Simulation summary

[vdW-DF-C09] NaLaSn2O6 (space group R3), constrained to the NaLaTi2O6 lattice: calculated minimum direct band gap = 3.519 eV
[hybrid DFT (HSE06)] Cs3RbAu2AsP (space group Pm): calculated VBM–CBM gap = 1.39 eV
[MACE-MPA-0 (machine-learned potential)] Y2ScInN4 (space group P4/mmm): average volume per atom = 13.6 Å³/atom
[r2SCAN+D3(BJ)] Cd3Mg2Se2Te3 (space group R3m): ΔHf = -0.81 eV/atom